First-principles data

formula; space group; system; functional; energy of substitution [eV]
BeCd3O4; Pmn21; Cu substituting for Cd (site 2 of 2), 1 in 12; DFT-r2SCAN; 1.6